First-principles data

At the DFT (PBE) level, InB2P3 (#146) ((11-20) in-plane biaxial strain of +1%) shows an electron effective mass m* of 0.40 m0. According to DFT (PBEsol), rutile TiO2 ((110) in-plane biaxial strain of +1.2%) (remark: doubtful) has an electron effective mass m* of 0.88 m0. Measurements on unstrained TiO2 (anatase, I41/amd) find an electron mass of 1 m_e (single crystal).